Calculated properties

rhombohedral Al4C3 was studied in AMSET without the carriers' screening of phonons (r²SCAN's bands fitted to HSE06's, with spin-orbit coupling), where its mobility of electrons at 300 K by AMSET equals 394 cm²/(V s), its peak power factor with electrons at 300 K by AMSET equals 16.1 μW/(cm K²), its Seebeck coefficient with 10¹⁹ electrons per cm³ at 300 K by AMSET equals -249 μV/K, its peak figure of merit with electrons at 300 K for an assumed lattice equals 0.43, its mobility of electrons at 300 K by AMSET along the second-best axis equals 515 cm²/(V s) and its rate at which polar phonons scatter electrons in the pure crystal at 300 K equals 10.7 per ps.
Within AMSET without the carriers' screening of phonons (r²SCAN's bands fitted to HSE06's, with spin-orbit coupling), PbLa2Te4 [C2/m] is found to have a mobility of electrons at 300 K by AMSET of 34 cm²/(V s), a peak power factor with electrons at 300 K by AMSET of 3.9 μW/(cm K²), a Seebeck coefficient with 10¹⁹ electrons per cm³ at 300 K by AMSET of -240 μV/K, a peak figure of merit with electrons at 300 K for an assumed lattice of 0.10, a mobility of electrons at 300 K by AMSET along the second-best axis of 48 cm²/(V s) and a rate at which polar phonons scatter electrons in the pure crystal at 300 K of 125.1 per ps.
Within AMSET without the carriers' screening of phonons (r²SCAN's bands fitted to HSE06's, with spin-orbit coupling), scandium carbide (Sc4C3) [#220] is found to have a mobility of electrons at 300 K by AMSET of 232 cm²/(V s), a peak power factor with electrons at 300 K by AMSET of 16.3 μW/(cm K²), a Seebeck coefficient with 10¹⁹ electrons per cm³ at 300 K by AMSET of -241 μV/K, a peak figure of merit with electrons at 300 K for an assumed lattice of 0.41, a mobility of electrons at 300 K by AMSET along the second-best axis of 232 cm²/(V s) and a rate at which polar phonons scatter electrons in the pure crystal at 300 K of 17.0 per ps.
Within AMSET without the carriers' screening of phonons (r²SCAN's bands fitted to HSE06's, with spin-orbit coupling), Cd2Si2BiAs3 [#5] is found to have a mobility of electrons at 300 K by AMSET of 3424 cm²/(V s), a peak power factor with electrons at 300 K by AMSET of 8.0 μW/(cm K²), a Seebeck coefficient with 10¹⁹ electrons per cm³ at 300 K by AMSET of -51 μV/K, a peak figure of merit with electrons at 300 K for an assumed lattice of 0.21, a mobility of electrons at 300 K by AMSET along the second-best axis of 3442 cm²/(V s) and a rate at which polar phonons scatter electrons in the pure crystal at 300 K of 7.5 per ps.
Within AMSET without the carriers' screening of phonons (r²SCAN's bands fitted to HSE06's, with spin-orbit coupling), Ga2CuAsTe2 [#119] is found to have a mobility of electrons at 300 K by AMSET of 3992 cm²/(V s), a peak power factor with electrons at 300 K by AMSET of 18.0 μW/(cm K²), a Seebeck coefficient with 10¹⁹ electrons per cm³ at 300 K by AMSET of -108 μV/K, a peak figure of merit with electrons at 300 K for an assumed lattice of 0.26, a mobility of electrons at 300 K by AMSET along the second-best axis of 4196 cm²/(V s) and a rate at which polar phonons scatter electrons in the pure crystal at 300 K of 4.6 per ps.
Within AMSET (r²SCAN's bands fitted to HSE06's, without spin-orbit coupling), potassium lithium oxide (KLiO) [#64] (temperature: 300, bands: hse06, carriers: electrons, doping: 19) is found to have a mobility of electrons at 300 K by AMSET of 23 cm²/(V s), a mobility of electrons at 300 K by AMSET along the second-best axis of 21 cm²/(V s), a share of polar phonons in the pure crystal's scattering of electrons at 300 K of 95 %, a rate at which polar phonons scatter electrons in the pure crystal at 300 K of 158.7 per ps, a mobility with 10¹⁹ electrons per cm³ at 300 K by AMSET of 38 cm²/(V s) and a conductivity with 10¹⁹ electrons per cm³ at 300 K by AMSET of 61 S/cm.